Within the study of a defect (r2SCAN+rVV10, against HSE06's band edges, with one trapped carrier's self-interaction removed), an interstitial hydrogen atom (H_i) in BaSnS3 (Pnma, No. 62) is found to have a defect's formation energy in mid-gap, under the growth that favours it of 0.64 eV.
A nitrogen vacancy defect (Vac_N) in LaTh3N5 (P3m1, No. 156) was studied in the study of a defect (r2SCAN, against HSE06's band edges), where its defect's formation energy in mid-gap, under the growth that favours it equals 0.91 eV.
Sc on Si's site in Al3SiCN3 (P3m1) was studied in the study of a defect (r2SCAN, against HSE06's band edges, with one trapped carrier's self-interaction removed), where its defect's formation energy in mid-gap, under the growth that favours it equals 2.51 eV, its peak of the defect's emission equals 2.82 eV and its defect's classical barrier to capture equals 3.68 eV.
Within the study of a defect (r2SCAN, against HSE06's band edges), N on O's site in Ba2PbUO6 (P21/c) is found to have a defect's formation energy in mid-gap, under the growth that favours it of 2.72 eV.
Within the study of a defect (r2SCAN, against HSE06's band edges, with one trapped carrier's self-interaction removed), a substitutional sulfur impurity at the chlorine site (S_Cl) in Li4NCl (R-3m, No. 166) is found to have a defect's formation energy in mid-gap, under the growth that favours it of 0.26 eV.
Within the study of a defect (r2SCAN+rVV10, against HSE06's band edges), an interstitial hydrogen atom (H_i) in Ba5W2O11 (C2/m, No. 12) is found to have a defect's formation energy in mid-gap, under the growth that favours it of 0.15 eV.
Within the study of a defect (r2SCAN, against HSE06's band edges), an interstitial hydrogen atom (H_i) in Na3IrCl6 (P-31c, No. 163) is found to have a defect's formation energy in mid-gap, under the growth that favours it of 1.43 eV.
A substitutional germanium impurity at the arsenic site (Ge_As) in orthorhombic As2O5 was studied in the study of a defect (r2SCAN, against HSE06's band edges, with one trapped carrier's self-interaction removed), where its defect's formation energy in mid-gap, under the growth that favours it equals 1.47 eV and its peak energy of the acceptor's emission equals 0.94 eV.
A substitutional sulfur impurity at the chlorine site (S_Cl) in Li2HfCl6 (P-31m, No. 162) was studied in the study of a defect (r2SCAN+rVV10, against HSE06's band edges), where its defect's formation energy in mid-gap, under the growth that favours it equals 1.32 eV.
A substitutional nitrogen impurity at the oxygen site (N_O) in UO2Cl2 (Pnma, No. 62) was studied in the study of a defect (r2SCAN, against HSE06's band edges), where its defect's formation energy in mid-gap, under the growth that favours it equals 3.95 eV.
An interstitial hydrogen atom (H_i) in PbCuBr3 (Cmcm, No. 63) was studied in the study of a defect (r2SCAN+rVV10, against HSE06's band edges), where its defect's formation energy in mid-gap, under the growth that favours it equals 1.66 eV.
Within the study of a defect (r2SCAN+rVV10, against HSE06's band edges), an interstitial hydrogen atom (H_i) in RbYZnTe3 (Cmcm, No. 63) is found to have a defect's formation energy in mid-gap, under the growth that favours it of 1.87 eV and a formation energy of interstitial H⁺ at the valence-band top of 1.14 eV.
Within the study of a defect (r2SCAN+rVV10, against HSE06's band edges, with one trapped carrier's self-interaction removed), Be on B's site in BPS4 (I-4) is found to have a defect's formation energy in mid-gap, under the growth that favours it of 0.05 eV.
Interstitial H in monoclinic Li3InCl6 (C2/m) was studied in the study of a defect (r2SCAN+rVV10, against HSE06's band edges), where its defect's formation energy in mid-gap, under the growth that favours it equals 1.02 eV.
Within the study of a defect (r2SCAN+rVV10, against HSE06's band edges), an interstitial hydrogen atom (H_i) in NaAlPo2 (I4/mcm, No. 140) is found to have a defect's formation energy in mid-gap, under the growth that favours it of 1.90 eV.
Within the study of a defect (r2SCAN+rVV10, against HSE06's band edges, with one trapped carrier's self-interaction removed), an interstitial hydrogen atom (H_i) in RbGeBr3 (Pna21, No. 33) is found to have a defect's formation energy in mid-gap, under the growth that favours it of 1.28 eV.